Calculated properties

[ωB97X-D3(BJ)] gaseous Au(OH), name: hydroxogold: Au–O interatomic distance = 1.961 Å